Computed values

* bare, unpassivated NiSi(010) (space group No. 62, Pnma setting, b shortest), F atom (bonded to Si of the surface; one of 3 alike) of reacted SF6 (split into F3S (on Ni) and 3 × F (on Si)), θ = 0.89 nm⁻²: PBEsol ΔSCF on r²SCAN+rVV10 geometries (remark: its lab check passed, but had no case like this; the thin slab distorts; the surface is metastable, as it has a lower form; other products may be lower) core-level F 1s binding energy (from the Fermi level, calibrated to one measured line) 685.05 eV
* bare (110)-oriented molybdenum surface, F atom (in F3W; bonded to W, and to Mo of the surface; one of 2 alike) of the adsorbed product of the step WF4* → WF3* + F* (earlier: WF6 dissociates at its bond to F, then the fragment gives F to the face), θ = 0.89 nm⁻²: PBEsol ΔSCF on r²SCAN+rVV10 geometries (remark: its lab check passed, but had no case like this; the product may have lower forms) core-level F 1s binding energy (from the Fermi level, calibrated to one measured line) 684.61 eV
* clean C54-TiSi2(001), F atom (in F4Mo; bonded to Mo, and to Ti of the surface; one of 2 alike) of reacted MoF6 (split into F4Mo (on Si and Ti) and 2 × F (on Ti)), θ = 0.64 nm⁻²: RPBE ΔSCF on r²SCAN+rVV10 geometries (remark: its lab check passed, but had no case like this; the thin slab distorts; the surface is metastable, as it has a lower form; other products may be lower) core-level F 1s binding energy (from the Fermi level, calibrated to one measured line) 684.79 eV
* am-Al2O3 with a surface F concentration of 7.2 at./nm², F atom (bonded to Al of the surface) of intact adsorbed ClF3, θ = 0.90 nm⁻²: HSE06 ΔSCF on r²SCAN+rVV10 geometries (remark: its lab check passed, but had no case like this; one small patch, and a learned potential made the glass; the surface is metastable, as it has a lower form; partly dissociated, with a bond stretched by over 18%; a bond of the surface opens) core-level F 1s binding energy (from the vacuum level of the adsorbate-free surface, calibrated to one measured line) 691.88 eV
* fluorinated MgO(111), with 13.1 bridging F per nm², surface F atom (bonded to 3 Mg; level with the surface's top heavy atom; one of 12 alike): r²SCAN ΔSCF on r²SCAN+rVV10 geometries (remark: its lab check passed, but had no case like this) core-level F 1s binding energy (from the vacuum level, calibrated to one measured line) 692.20 eV
* bare, unpassivated (110) NiAl, F atom (bonded to C; one of 6 alike) of intact adsorbed hexafluoroacetylacetone (enol), θ = 1.08 nm⁻²: r²SCAN ΔSCF on r²SCAN+rVV10 geometries (remark: its lab check passed, but had no case like this) core-level F 1s binding energy (from the Fermi level, calibrated to one measured line) 687.53 eV
* trimethylsilylated α-cristobalite SiO2(101) (2.4 OSiMe3/nm², 2.4 OH/nm²), F atom (in C2HF3O2; bonded to C; one of 3 alike) of reacted CF3COOH (turned into C3H4F3O2 (with CH3 from the slab, on Si)), θ = 0.61 nm⁻²: r²SCAN ΔSCF on r²SCAN+rVV10 geometries (remark: its lab check passed, but had no case like this; one of several forms of this termination; other products may be lower) core-level F 1s binding energy (from the vacuum level of the adsorbate-free surface, calibrated to one measured line) 693.03 eV
* (2×2)-O/Ru(0001) (0.25 ML, hcp hollow), F atom (bonded to Ru of the surface; one of 2 alike) of reacted XeF2 (split into Xe (on Ru) and 2 × F (on Ru)), θ = 0.99 nm⁻²: RPBE ΔSCF on r²SCAN+rVV10 geometries (remark: its lab check passed, but had no case like this; other products may be lower) core-level F 1s binding energy (from the Fermi level, calibrated to one measured line) 682.11 eV
* β-Si3N4(0001) slab terminated by 6.0 NH2 and 6.0 NH per square nanometer of surface, F atom (bonded to C; 1.7 Å above the adsorbate-free surface's top heavy atom; one of 3 alike) of intact adsorbed hexafluoroacetylacetone (enol), θ = 0.67 nm⁻²: PBEsol ΔSCF on r²SCAN+rVV10 geometries (remark: its lab check passed, but had no case like this; at best metastable, as a reacted form is lower) core-level F 1s binding energy (from the vacuum level of the adsorbate-free surface, calibrated to one measured line) 691.74 eV
* monoclinic HfO2(-111) hydroxylated to 2.3 bridged and 2.3 terminal OH groups/nm², F atom (bonded to Hf of the surface; accepting an H bond from O) of reacted HF (split into F (on Hf) and H (on O)), θ = 0.76 nm⁻²: HSE06 ΔSCF on r²SCAN+rVV10 geometries (remark: its lab check passed, but had no case like this; other products may be lower) core-level F 1s binding energy (from the vacuum level of the adsorbate-free surface, calibrated to one measured line) 689.39 eV
* SiO2 on Si(001), added F atom (bonded to 1 Si at 1.61 Å; 0.7 Å into the amorphous SiO2 from the interface) at a Si dangling bond (backed by three Si) with added F (charge 0; at the interface) in a stack: r²SCAN ΔSCF on HSE06 geometries (remark: atoms' shifts narrowly missed their lab check; one small model of the interface) core-level F 1s binding energy (from the valence band maximum of Si, calibrated to one measured line) 685.31 eV
* bare, unpassivated (100) TiN, F atom (bonded to C; one of 6 alike) of intact adsorbed hexafluoroacetylacetone (enol), θ = 0.86 nm⁻²: RPBE ΔSCF on r²SCAN+rVV10 geometries (remark: its lab check passed, but had no case like this; at best metastable, as a reacted form is lower) core-level F 1s binding energy (from the Fermi level, calibrated to one measured line) 687.95 eV